Computed values

1. Sn(NMe2)4 adsorbed on Si(111), with one H on each top Si atom, coverage 0.87 per nm², intact: r2SCAN+rVV10 shortest adsorbate-surface H···H contact (non-bonded) 2.42 Å
2. phenol adsorbed on Si0.5Ge0.5(100)-(2×1), with one H on each dimer atom, non-dissociative adsorption, θ = 0.82 nm⁻²: r2SCAN+rVV10 (remark: one random arrangement of the alloy) shortest adsorbate-surface H···H contact (non-bonded) 1.96 Å
3. EtSH adsorbed on 4H-SiC(0001), with one H on each top Si atom, coverage 1.02 per nm², intact: r2SCAN+rVV10 shortest adsorbate-surface H···H contact (non-bonded) 2.38 Å
4. acetone adsorbed on TiN(111), with a full layer of NH in the places of the next N, non-dissociative adsorption, θ = 1.08 nm⁻²: r2SCAN+rVV10 (remark: an idealized termination) shortest adsorbate-surface H···H contact (non-bonded) 2.10 Å
5. SiMe3(NEt2) adsorbed on diamond(100)-(2×1), with one H on each dimer atom, non-dissociative adsorption, θ = 0.99 nm⁻²: r2SCAN+rVV10 shortest adsorbate-surface H···H contact (non-bonded) 2.18 Å
6. B2H6 adsorption on AlN(0001) covered by NH2 on 0.75 and NH3 on 0.25 of the top Al atoms, non-dissociative adsorption, θ = 1.00 nm⁻²: r2SCAN+rVV10 (remark: the slab has an unscreened polarization field) shortest adsorbate-surface H···H contact (non-bonded) 2.06 Å, largest change in B-H bond length on adsorption 0.010 Å
7. CoCp2 adsorbed on α-cristobalite SiO2(101) with 2.4 OSiMe3 and 2.4 OH per nm², coverage 0.61 per nm², intact: r2SCAN+rVV10 (remark: distant slab atoms move, so it may depend on the cell's size; one of several forms of this termination) shortest adsorbate-surface H···H contact (non-bonded) 2.32 Å, largest change in Co-C bond length on adsorption 0.028 Å
8. SiH3(NiPr2) adsorbed on hydroxylated α-Al2O3(0001), with 15.3 bridging OH per nm², coverage 0.73 per nm², intact: r2SCAN+rVV10 shortest adsorbate-surface H···H contact (non-bonded) 1.97 Å